Simulation summary

thermal ALD of Ru on Ru(10-15) from Ru(EtCp)(dmpd), then NH3 (doses: 10 Pa for 2 s then 100 Pa for 10 s, with 5 s purges, dmpd: 2,4-dimethylpentadienyl) was studied in a mean-field microkinetic model on optB88-vdW//rev-vdW-DF2 (worse than guessing on published processes) (remark: this model missed its lab check; every site acts as a step edge in the model; the precursor already loosens a ligand as it lands; the model has no sink for the precursor's carbon, so any that stays limits growth; no growth of Ru, with solid C favoured; that may be false, as this functional puts deposition too far uphill), where its net Ru atom uptake per ALD cycle at 100 °C equals 0.00 atoms/nm², its net Ru atom uptake per ALD cycle at 200 °C equals 0.00 atoms/nm², its net Ru atom uptake per ALD cycle at 300 °C equals 0.00 atoms/nm² and its net Ru atom uptake per ALD cycle at 400 °C equals 0.018 atoms/nm².